Computed values

* FeF3 (ferric fluoride) in No. 63, start: HSE06: spin-polarised G0W0 from HSE06 (with PBEsol+U's spin-orbit coupling added) G0W0(HSE06) quasiparticle gap including SOC 4.57 eV, conduction band edge spin splitting (HSE06+G0W0 with SOC) 0.00 eV, HSE06+G0W0+SOC energy of the lowest empty d level relative to the conduction band minimum 0.00 eV